Simulation summary

We ran r2SCAN on the (011) surface of Zn3(HPO4)(SeO3)2·H2O (P-1) (ending in ZnHSe over O) and found that its outward relaxation of surface H atoms relative to the slab center is -0.84 Å, its outward relaxation of surface Se atoms relative to the slab center is 0.20 Å and its outward relaxation of surface Zn atoms relative to the slab center is -0.74 Å.
When PbAgPr (10-10) (P63mc) (AgPb-terminated, with 2 Pr beneath) is calculated with r2SCAN, the outward relaxation of surface Ag atoms relative to the slab center is -0.05 Å and the outward relaxation of surface Pb atoms relative to the slab center is 0.07 Å.
We ran r2SCAN+rVV10 on ordered Sr0.5Ca0.5Te (10-14) (R-3m) (SrCaTe2-terminated, with SrCaTe2 beneath) and found that its outward relaxation of surface Te atoms relative to the slab center is 0.07 Å, its outward relaxation of surface Ca atoms relative to the slab center is -0.15 Å and its outward relaxation of surface Sr atoms relative to the slab center is -0.05 Å.
When the (100) surface of MgGe2O5 (C2/c) (ending in O over O and MgGe2O) is calculated with r2SCAN, the outward relaxation of surface O atoms relative to the slab center is -0.09 Å.